Computed values

compound	symmetry	functional	remark	energy of mixing ΔE_mix (reference states: SrBr2 and SrCl2, both in space group Pnma) [meV/atom]
Sr4Br7Cl	Pm, #6	WC	doubtful: it includes the strain energy of another functional's geometry	2.061